Task: estimate the DFT (LDA) result for PbGeSSe in SnS-type monolayer form, Ge and S up, Pb and Se down (relaxed from a polar start) (remark: not checked against measurements).
Answer: metal-ion effective charge averaged over its polar off-centering 4.3 e